Compound	System	Theory	Remark	Formation energy (against NH3(g) and H2(g)) [eV]	Change in adsorption energy from the clean surface (positive if weaker) [eV]
NH2 adsorbed on Ru(10-15) already carrying 8.9 NH adsorbates per square nanometre	in-plane cell area 1.35 nm²	optB88-vdW//rev-vdW-DF2	the same calculation in rev-vdW-DF2 missed its lab check on clean surfaces	-0.64	0.65